| formula | functional | Al–F distance in the transition state, breaking bond [Å] | ν_imag of the transition state (magnitude, slab frozen) [cm^-1] | q_Bader(ads) at the TS [e] | zero-point energy correction to the forward activation energy [eV] |
|---|---|---|---|---|---|
| loss of one F atom from adsorbed Al(C2H5)2F to the surface, forming Al(C2H5)2* and F*, on Al-terminated Al3Ta(110) | rev-vdW-DF2 | 3.07 | 119 | -1.24 | -0.02 |
| Al(N(CH3)2)3F* decomposition to Al(N(CH3)2)3* + F* on the Al termination of RuAl(100) | rev-vdW-DF2 | 2.46 | 70 | -1.49 | -0.07 |